Computed values

thermal ALD of Ni on Ni(111) using Ni(Me-amd)2 followed by HI and then H2, doses: 10 Pa for 2 s then 100 Pa for 10 s then 100 Pa for 10 s, with 5 s purges, Me-amd: N,N'-dimethylacetamidinate
functional: a mean-field microkinetic model on rev-vdW-DF2 (worse than guessing on published processes)
remark: this model missed its lab check; the model has no sink for the precursor's carbon, so any that stays limits growth; no growth of Ni; that may be false, as this functional puts deposition too far uphill
net Ni atom uptake per ALD cycle at 100 °C: 0.00 atoms/nm²
net Ni atom uptake per ALD cycle at 200 °C: 0.00 atoms/nm²

Ni/Si-terminated (111) face of NiSi exposed in turn to Ni(acac)2, SiHCl3 and H2 during thermal ALD of NiSi, doses: 10 Pa for 2 s then 100 Pa for 10 s then 100 Pa for 10 s, with 5 s purges, acac: acetylacetonate
functional: a mean-field microkinetic model on r2SCAN+rVV10//rev-vdW-DF2 (worse than guessing on published processes)
remark: this model missed its lab check; growth from the precursor alone may be false; the model has no sink for the precursor's carbon, so any that stays limits growth; some by-products' volatility is assumed; saturation is unsure, as dense layers rebuild the surface; no growth of NiSi, with solid C favoured; that may be false, as this functional puts deposition too far uphill
net Ni atom uptake per ALD cycle at 200 °C: 0.00 atoms/nm²
net Si atom uptake per ALD cycle at 200 °C: 0.00 atoms/nm²